[ωB97M-V//ωB97X-D3(BJ)] gas-phase dissociation BMe2(Me-amd)⁺ → BMe(Me-amd) + CH3⁺, Me-amd: N,N'-dimethylacetamidinato (remark: not checked against measurements): dissociation energy at 0 K = 5.50 eV
[ωB97M-V//ωB97X-D3(BJ)] gas-phase dissociation LaEt2(NH2)⁻ → LaEt2 + NH2⁻ (remark: not checked against measurements): dissociation energy at 0 K = 3.69 eV
[ωB97M-V//ωB97X-D3(BJ)] the gas-phase dissociation Nb(tBu)Cl4⁺ (in loosely held pieces) → NbCl4⁺ + tBu (remark: not checked against measurements): dissociation energy at 0 K = 1.69 eV
[ωB97M-V//ωB97X-D3(BJ)] gas-phase cleavage of SeCl(NiPr2)⁺ into SeCl and the rearranged NiPr2⁺ cation (remark: not checked against measurements; the ion is at best metastable): dissociation energy at 0 K = -0.95 eV